Formula	Symmetry	Case	Method	K<sub>0</sub> [GPa]
ScZrPt4	F-43m	-	PET-OMat-S (machine-learned potential)	192
indium(II) sulfide	P6<sub>3</sub>/mmc, #194	at 2 GPa	PBE+D3(BJ)	44